First-principles data

LAK on r2SCAN geometries run on low-density amorphous InGaZnO4 (4.75 g/cm³), O atom (neighbours Ga at 1.85 Å (which has 4 O), Ga at 1.86 Å (4 O), Zn at 1.95 Å (3 O); 4.87 Å from the defect) at an O vacancy holding one H (charge 0; as H on metal; the missing O was bonded to 1 In and 3 Zn; nearest metals Zn at 1.8 Å, Zn at 1.9 Å, In at 2.1 Å, Zn at 2.3 Å and Zn at 3.4 Å) (remark: not checked against measurements; a learned potential made the glass; this form is never the stable one in HSE06) finished: isotropic ¹⁷O hyperfine constant a_iso = -67.6 MHz, ¹⁷O HFC tensor principal value of least magnitude = -58.6 MHz, ¹⁷O hyperfine tensor eigenvalue of second-largest magnitude = -58.6 MHz, principal ¹⁷O hyperfine coupling constant of largest magnitude = -85.5 MHz